Calculated properties

ordered HgSe0.75S0.25 (Amm2, no. 38)
functional: r2SCAN
density: 7.377 g/cm³
mean distance to the nearest neighbour: 2.605 Å
lattice constant a: 4.339 Å
lattice constant b: 10.63 Å
lattice constant c: 10.45 Å
mean distance from S to its 4 nearest neighbours: 2.595 Å

Cs2SeF2Br4 (I4/mmm)
functional: r2SCAN
density: 3.905 g/cm³
mean distance to the nearest neighbour: 2.628 Å
lattice constant a: 7.523 Å
lattice constant c: 10.56 Å
mean distance from Br to its nearest neighbour: 2.607 Å

CaAuAs (P-62m)
functional: PBEsol
density: 8.451 g/cm³
mean distance to the nearest neighbour: 2.762 Å
lattice constant a: 7.087 Å
lattice constant c: 4.228 Å
shortest distance from Au to another atom: 2.668 Å

ordered KSnSe2.5S0.5 (P1, no. 1)
functional: r2SCAN
density: 3.910 g/cm³
mean distance to the nearest neighbour: 2.650 Å
lattice constant a: 6.963 Å
lattice constant b: 7.029 Å
lattice constant c: 8.025 Å
mean distance from S to its nearest neighbour: 2.264 Å

Li4Mg3ZnAs4 (P-43m)
functional: r2SCAN
density: 3.412 g/cm³
mean distance to the nearest neighbour: 2.625 Å
lattice constant a: 6.097 Å
mean distance from Mg to its 4 nearest neighbours: 2.655 Å
mean distance from Zn to its 4 nearest neighbours: 2.595 Å

CSi7 (Amm2, no. 38)
functional: r2SCAN
density: 2.486 g/cm³
mean distance to the nearest neighbour: 2.143 Å
lattice constant a: 3.645 Å
lattice constant b: 7.356 Å
lattice constant c: 10.39 Å
mean distance from the C site to its 4 nearest neighbours: 2.064 Å

Ti6Mn3Tl2In (Cmmm)
functional: r2SCAN
density: 8.331 g/cm³
mean distance to the nearest neighbour: 2.670 Å
lattice constant a: 4.316 Å
lattice constant b: 12.96 Å
lattice constant c: 6.955 Å
mean distance from In to its 12 nearest neighbours: 3.013 Å

ordered Ba0.25Ca0.75ZnGe (C2/m, no. 12)
functional: r2SCAN
density: 4.832 g/cm³
mean distance to the nearest neighbour: 2.730 Å
lattice constant a: 18.87 Å
lattice constant b: 4.303 Å
lattice constant c: 7.454 Å
β of the conventional cell: 113.2 °

RhPd3Zn4 (P4/mmm, no. 123)
functional: PBEsol
density: 10.51 g/cm³
mean distance to the nearest neighbour: 2.592 Å
lattice constant a: 4.242 Å
lattice constant c: 6.002 Å
mean distance from the Pd site to its 8 nearest neighbours: 2.602 Å

Ag3CuAu2Sn2 (Amm2, no. 38)
functional: r2SCAN
density: 11.61 g/cm³
mean distance to the nearest neighbour: 2.846 Å
lattice constant a: 4.692 Å
lattice constant b: 5.966 Å
lattice constant c: 10.41 Å
mean distance from the Au site to its 12 nearest neighbours: 2.958 Å

ordered Mg0.4Zn0.6O (Cm, no. 8)
functional: HSE06
density: 4.537 g/cm³
mean distance to the nearest neighbour: 1.970 Å
lattice constant a: 10.69 Å
lattice constant b: 3.235 Å
lattice constant c: 7.905 Å
β of the conventional cell: 119.6 °

K2GeBr4 (C2/m, no. 12)
functional: HSE06
density: 3.367 g/cm³
mean distance to the nearest neighbour: 2.972 Å
lattice constant a: 13.99 Å
lattice constant b: 4.240 Å
lattice constant c: 8.911 Å
β of the conventional cell: 118.6 °

ordered PtSe0.75S0.25 (I-42m, no. 121)
functional: r2SCAN
density: 10.43 g/cm³
mean distance to the nearest neighbour: 2.385 Å
lattice constant a: 5.127 Å
lattice constant c: 12.72 Å
mean distance from S to its 4 nearest neighbours: 2.361 Å
mean distance from Se to its 4 nearest neighbours: 2.428 Å

DyHBr2 (P63/mmc, no. 194)
functional: rVV10
density: 6.007 g/cm³
mean distance to the nearest neighbour: 2.588 Å
lattice constant a: 3.854 Å
lattice constant c: 13.90 Å
mean distance from the Dy site to its 3 nearest neighbours: 2.225 Å

TiMoVCrC2 (P4mm, no. 99)
functional: r2SCAN
density: 6.731 g/cm³
mean distance to the nearest neighbour: 1.989 Å
lattice constant a: 3.068 Å
lattice constant c: 7.098 Å
mean distance from the Ti site to its 5 nearest neighbours: 2.153 Å

Mg3Zr2TiN6 (C2/m, no. 12)
functional: HSE06
density: 4.951 g/cm³
mean distance to the nearest neighbour: 2.153 Å
lattice constant a: 5.437 Å
lattice constant b: 9.425 Å
lattice constant c: 5.381 Å
β of the conventional cell: 109.6 °

CaYAgTe3 (Cmcm, no. 63)
functional: r2SCAN
density: 5.737 g/cm³
mean distance to the nearest neighbour: 2.908 Å
lattice constant a: 4.329 Å
lattice constant b: 14.50 Å
lattice constant c: 11.43 Å
mean distance from the Ca site to its 10 nearest neighbours: 3.519 Å

SrHfO3 (C2/m)
functional: r2SCAN
density: 6.910 g/cm³
mean distance to the nearest neighbour: 2.099 Å
lattice constant b: 3.871 Å
lattice constant c: 6.763 Å
β of the conventional cell: 96.54 °
mean distance from the Hf site to its 6 nearest neighbours: 2.110 Å
measured: SrHfO3 (perovskite): density 7.74 g/cm³ (from unit-cell volume)

Zr4CoCu (Cmmm, no. 65)
functional: r2SCAN
density: 7.234 g/cm³
mean distance to the nearest neighbour: 2.796 Å
lattice constant a: 4.581 Å
lattice constant b: 10.70 Å
lattice constant c: 4.563 Å
mean distance from the Co site to its 8 nearest neighbours: 2.800 Å

ordered GaAs0.5P0.5 (Cm, no. 8)
functional: r2SCAN
density: 4.747 g/cm³
mean distance to the nearest neighbour: 2.385 Å
lattice constant a: 14.59 Å
lattice constant b: 3.917 Å
lattice constant c: 6.784 Å
β of the conventional cell: 117.7 °

reidite (ZrSiO4) (I41/a)
functional: PBEsol
density: 5.181 g/cm³
mean distance to the nearest neighbour: 1.740 Å
lattice constant a: 4.739 Å
lattice constant c: 10.46 Å
mean distance from Si to its 4 nearest neighbours: 1.660 Å
measured: density 5.16 g/cm³ (reidite, scheelite type), a = 4.73, c = 10.48 Å (scheelite type)

CdHg2MnS4 (Cm)
functional: HSE06
remark: not the ground state
density: 5.802 g/cm³
mean distance to the nearest neighbour: 2.499 Å
lattice constant a: 13.70 Å
lattice constant b: 4.144 Å
lattice constant c: 7.137 Å
β of the conventional cell: 100.1 °

Ag3AuS2 (R-3m, no. 166)
functional: PBEsol
density: 6.586 g/cm³
mean distance to the nearest neighbour: 2.292 Å
lattice constant a: 7.828 Å
lattice constant c: 8.333 Å
mean distance from the Au site to its 2 nearest neighbours: 2.267 Å
measured: Ag3AuS2 (uytenbogaardtite, R-3c): density 8.3 g/cm³

SrMg2AsSb (P3m1)
functional: r2SCAN
density: 3.994 g/cm³
mean distance to the nearest neighbour: 2.844 Å
lattice constant a: 4.570 Å
lattice constant c: 7.653 Å
mean distance from the Sr site to its 6 nearest neighbours: 3.306 Å